Computed values

| Formula | System | Method | Remark | E$_{th}$ (thermochemical, 0 K) [eV] |
|---|---|---|---|---|
| gas-phase dissociative electron attachment e⁻ + BuPO3H2 → nBu + PO(OH)2⁻ | parent molecule: butylphosphonic acid | PBE0-D3(BJ)//ωB97X-D3(BJ) | not checked against measurements | 1.55 |
| gas-phase ion-pair formation e⁻ + SiMe(OEt) → Si(OEt)⁺ + CH3⁻ + e⁻ | - | PBE0-D3(BJ)//ωB97X-D3(BJ) | not checked against measurements | 9.35 |
| gas-phase dissociative ionization e⁻ + SiMe3(NEt2) → SiMe3 + NEt2⁺ (rearranged) + 2 e⁻ | - | PBE0-D3(BJ)//ωB97X-D3(BJ) | not checked against measurements | 8.97 |
| the gas-phase dissociative ionization e⁻ + Ir(acac) → Ir + acac⁺ (rearranged) + 2 e⁻ | acac: acetylacetonato | r2SCAN-D4//ωB97X-D3(BJ) | not checked against measurements; includes a large, rough spin-orbit shift | 11.86 |
| gas-phase dissociative ionization e⁻ + SiMe(NHMe) → SiMe + NHMe⁺ (rearranged) + 2 e⁻ | - | CCSD(T)//ωB97X-D3(BJ) | not checked against measurements | 10.28 |
| gas-phase dissociative ionization e⁻ + MoO(NMe2) → Mo(NMe2) + O⁺ + 2 e⁻ | - | PBE0-D3(BJ)//ωB97X-D3(BJ) | not checked against measurements | 20.28 |
| gas-phase dissociative electron attachment e⁻ + InH3(NMe3) → InH2(NMe3) + H⁻ | - | B2GP-PLYP-D3(BJ)//ωB97X-D3(BJ) | not checked against measurements | 2.60 |
| gas-phase dissociative electron attachment e⁻ + PhPO3H2 → C6H6O3P (SMILES [O]P(=O)(O)c1ccccc1) + H⁻ | parent molecule: phenylphosphonic acid | ωB97M-V//ωB97X-D3(BJ) | not checked against measurements | 4.09 |
| gas-phase dissociative ionization e⁻ + Si(O)HMe → SiHMe + O⁺ + 2 e⁻ | - | ωB97M-V//ωB97X-D3(BJ) | not checked against measurements | 20.19 |
| the gas-phase dissociative ionization e⁻ + RhBr(CO) → RhBr + CO⁺ + 2 e⁻ | - | PBE0-D3(BJ)//ωB97X-D3(BJ) | not checked against measurements | 15.97 |
| the gas-phase dissociative electron attachment e⁻ + MoO2F → MoOF⁻ + O | - | B2GP-PLYP-D3(BJ)//ωB97X-D3(BJ) | not checked against measurements | 5.19 |
| gas-phase DEA reaction GeF$_2$Br$_2$ + e⁻ → GeF$_2$Br + Br⁻ | - | CCSD(T)//ωB97X-D3(BJ) | not checked against measurements | 0.06 |
| gas-phase dissociative ionization e⁻ + MoO2MeCl → MoO2Me⁺ + Cl + 2 e⁻ | - | B2GP-PLYP-D3(BJ)//ωB97X-D3(BJ) | not checked against measurements | 12.95 |
| Cl⁻ formation from gaseous HfCl$_3$(NH$_3$) by electron-induced ion-pair dissociation, leaving HfCl$_2$(NH$_3$)⁺ | - | CCSD(T)//ωB97X-D3(BJ) | not checked against measurements | 7.60 |
| gas-phase DEA reaction OCH$_2$CF$_3$ + e⁻ → CF$_3$CHO + H⁻ | parent molecule: 2,2,2-trifluoroethoxyl radical | PBE0-D3(BJ)//ωB97X-D3(BJ) | not checked against measurements | 0.57 |
| the gas-phase ion-pair formation e⁻ + triaz → (CH3)2CHNN⁻ (as loosely held pieces) + NiPr⁺ (rearranged) + e⁻ | parent molecule: the neutral radical of the 1,3-diisopropyltriazenido ligand | r2SCAN-D4//ωB97X-D3(BJ) | not checked against measurements | 7.55 |